First-principles data

- low-density a-InGaZnO$_4$ model with ρ = 5.53 g·cm⁻³, O atom (bonded to 2 Ga and 1 Zn; 3.80 Å from the defect) at interstitial H (charge +1; as a hydroxyl; nearest metals Ga at 2.4 Å, In at 2.7 Å, Ga at 2.8 Å, Zn at 2.9 Å and Ga at 2.9 Å): HSE06 on r2SCAN geometries (remark: such values missed their lab check; a learned potential made the glass) C_Q(¹⁷O) 5.08 MHz